Q: What does RPBE give for a Si•(O₂Si) dangling bond near the Si(001)/SiO$_2$ boundary in interface model 2 (0.9 Å into the amorphous SiO2 from interface 1, total charge 0, reaction: Si-Cl + H2O → Si-OH + HCl) (remark: one path at one site in one model; not checked against measurements)?
A: The forward activation energy is 1.56 eV, the E$_a$,rev is 1.70 eV and the reaction energy, ΔE is -0.14 eV.

Q: What does HSE06 hybrid DFT give for a Ga dangling bond (backed by three N) near the interface of Al2SiO5 on GaN(0001) (0.9 Å into the GaN from interface 1, the Ga face, (0001), of GaN against Al2SiO5, total charge 0, reaction: Ga-H → bare Ga + H on a nearby anion) (remark: one path at one site in one model; not checked against measurements)?
A: The forward activation energy is 2.08 eV.

Q: What does LC-ωPBE give for a regular Si-O bond near the interface of monoclinic HfO$_2$(001) on amorphous SiO$_2$ (0.6 Å into the amorphous SiO2 from interface 1, total charge 0, reaction: Si-O + a free H atom → Si• + H-O) (remark: one path at one site in one model; the bonds that change differ from those named; the path may cross electronic states; not checked against measurements)?
A: The forward activation energy is 0.64 eV and the E$_a$,rev is 0.22 eV.

Task: estimate the r2SCAN meta-GGA result for the near-interface indium dangling bond (backed by two phosphorus atoms and one oxygen atom) in a stack of Al$_2$O$_3$ on indium-terminated InP(001) (0.4 Å into the InP from interface 2, the lower cation-terminated (001) face of InP against Al2O3, total charge 0, reaction: In-H → H in one of that atom's back bonds) (remark: one path at one site in one model; the bonds that change differ from those named; not checked against measurements).
Answer: forward activation energy 1.20 eV

Q: What does HSE06+D3(BJ) give for a vacant O site near the amorphous Al$_2$O$_3$/monolayer MoS$_2$ interface (3.7 Å into the amorphous Al2O3 from interface 1, total charge +1, reaction: H in the O vacancy → the vacancy + H on a nearby anion) (remark: one path at one site in one model; not checked against measurements)?
A: The forward activation energy is 3.08 eV, the E$_a$,rev is 0.32 eV and the reaction energy, ΔE is 2.76 eV.

Task: estimate the HSE06 hybrid DFT result for a silicon dangling bond back-bonded to three carbon atoms near the interface of SiO$_2$ with the (11$\bar{2}$0) face of 4H-SiC (0.8 Å into the 4H-SiC from interface 1, total charge +1, reaction: Si-H + H on an anion → bare Si + H2) (remark: one path at one site in one model; the H2 is bound to the site; this method missed its lab check).
Answer: forward activation energy 0.94 eV, E$_a$,rev 0.10 eV and reaction energy, ΔE 0.84 eV

Q: What does r2SCAN meta-GGA give for the •Ga≡N3 defect near the interface of SiO$_2$ on polar-face Al$_{0.25}$Ga$_{0.75}$N (0.6 Å into the Al0.25Ga0.75N from interface 1, the metal face, (0001), of Al0.25Ga0.75N against SiO2, total charge 0, reaction: Ga-H → bare Ga + H on a nearby anion) (remark: one path at one site in one model; not checked against measurements)?
A: The forward activation energy is 1.97 eV.

Task: estimate the HISS result for a Ge dangling bond (backed by two Si and one Ge) near the interface of SiO2 on relaxed Si0.5Ge0.5(001) (1.4 Å into the Si0.5Ge0.5 from interface 1, total charge +1, reaction: Ge-H + H in a bond of the channel → bare Ge + H2) (remark: one path at one site in one model; the same calculation in HSE06 missed its lab check).
Answer: forward activation energy 0.92 eV, E$_a$,rev 0.93 eV and reaction energy, ΔE -0.01 eV

Task: estimate the HISS result for an unbroken Si-O bond near the HfO$_2$/SiO$_2$/Si$_{0.75}$Ge$_{0.25}$(001) interface (Si$_{0.75}$Ge$_{0.25}$ strained to Si) (1.7 Å into the amorphous SiO2 from interface 1, the upper (001) face of Si0.75Ge0.25 against SiO2, total charge 0, reaction: among the atoms of Si-O + H2, a step that breaks Hf-H and H-H and forms O-H and Si-H) (remark: one path at one site in one model; a more direct path may be much lower; not checked against measurements).
Answer: forward activation energy 3.09 eV and E$_a$,rev 1.07 eV

Task: estimate the RPBE result for an ordinary Hf–O bond near the interface between the HfSiO$_4$ film and the Si(001) surface (1.4 Å into the amorphous HfSiO4 from interface 1, the upper (001) face of Si against HfSiO4, total charge 0, reaction: Hf-O + H2 → Hf-H + H-O) (remark: one path at one site in one model; not checked against measurements).
Answer: forward activation energy 2.66 eV, E$_a$,rev 0.23 eV and reaction energy, ΔE 2.44 eV

Q: What does HSE06 hybrid DFT give for a regular Ge-O bond near the GeO$_2$/Ge(001) interface (1.4 Å into the amorphous GeO2 from interface 1, total charge 0, reaction: among the atoms of Ge-O + H2O, a step that breaks Ge-O and O-H and forms Ge-O and O-H) (remark: one path at one site in one model; a more direct path may be much lower; more than one step, with one saddle converged; not checked against measurements)?
A: The forward activation energy is 0.70 eV and the E$_a$,rev is 0.39 eV.

Q: What does r2SCAN meta-GGA give for an N dangling bond bonded to three Al in the Al$_2$O$_3$/Al$_{0.25}$Ga$_{0.75}$N(0001) interfacial region (1.1 Å into the Al0.25Ga0.75N from interface 2, the N face, (000-1), of Al0.25Ga0.75N against Al2O3, total charge 0, reaction: N-H + H′2 → N-H′ + HH′) (remark: one path at one site in one model; not checked against measurements)?
A: The forward activation energy is 1.98 eV, the E$_a$,rev is 1.98 eV and the reaction energy, ΔE is 0.00 eV.

Q: What does r2SCAN meta-GGA give for a regular O atom near the interface of SiO2 on Si0.75Ge0.25(001) strained to Si (0.2 Å into the Si0.75Ge0.25 from interface 2, total charge +1, reaction: H in a bond of the channel → H on the interface's O) (remark: one path at one site in one model; more than one step, with one saddle converged; not checked against measurements)?
A: The forward activation energy is 1.62 eV and the E$_a$,rev is 1.54 eV.

Q: What does HSE06 hybrid DFT give for a Ga dangling bond (backed by two As and one O) near the interface of Al2O3 on cation-terminated In0.5Ga0.5As(001) (0.5 Å into the In0.5Ga0.5As from interface 2, the lower cation-terminated (001) face of In0.5Ga0.5As against Al2O3, total charge 0, reaction: Ga-Cl + H2O → Ga-OH + HCl) (remark: one path at one site in one model; not checked against measurements)?
A: The forward activation energy is 1.70 eV, the E$_a$,rev is 0.11 eV and the reaction energy, ΔE is 1.59 eV.

Q: What does LC-ωPBE give for a near-interface Ge dangling bond with two Si and one Ge back-bonds at SiO$_2$ on strain-relaxed Si$_{0.25}$Ge$_{0.75}$(001) (0.9 Å into the Si0.25Ge0.75 from interface 1, total charge 0, reaction: Ge• + H2O → Ge-OH + H) (remark: one path at one site in one model; the released atom ends up bonded, not free; not checked against measurements)?
A: The forward activation energy is 1.29 eV.